* MgBrAt (C2/m): rVV10 (remark: doubtful) hole effective mass (harmonic mean over directions) 0.657 m_e
* K2AlGaSe4 (C2): AM05 hole effective mass (harmonic mean over directions) 1.308 m_e, KGaSe2–KAlSe2 mixing energy (C2/c endmembers as reference) 2.116 meV atom⁻¹
* In4AlP2Sb3 (Cm): EV93 hole effective mass (harmonic mean over directions) 0.306 m_e
* Ti3Pt3Ge2Si (Imm2): GGA-PBEsol hole effective mass (harmonic mean over directions) 0.683 m_e, arithmetic mean of the Voigt and Reuss shear moduli 67.38 GPa, Young's modulus E in the Hill approximation 178.7 GPa, VRH Poisson's ratio 0.326, polycrystalline P-wave velocity 5.170 km/s
* ZrPtSSe3 (Pm), sheet, 3 layers: r2SCAN+D3(BJ)-ATM (remark: doubtful) hole effective mass (harmonic mean over directions) 0.664 m_e
* Cd5ZnS4TeSe (Pm): r²SCAN hole effective mass (harmonic mean over directions) 0.380 m_e, Cd5ZnS4Se2–Cd5ZnS4Te2 mixing energy (Pmm2 endmembers as reference) 0.837 meV atom⁻¹
* Fr2Tl3I5 (C2/m): r²SCAN (remark: doubtful) hole effective mass (harmonic mean over directions) 0.960 m_e
* Zn2WMoN4 (P-6m2): r²SCAN hole effective mass (harmonic mean over directions) 0.733 m_e
* K2CdGeSe4 (I-42m): HSE06 hole effective mass (harmonic mean over directions) 0.910 m_e
* YScCu2O2Te2 (P4mm): r²SCAN hole effective mass (harmonic mean over directions) 0.468 m_e
* Rb2Na2Cu2SbP (Pm): GGA-PBEsol (remark: doubtful: the gap is so narrow that the bands may be inverted) hole effective mass (harmonic mean over directions) 0.496 m_e
* ordered ReS1.5Se0.5 (P-1), two-dimensional (2D) nanosheet, 2 ML: rev-vdW-DF2 hole effective mass (harmonic mean over directions) 1.809 m_e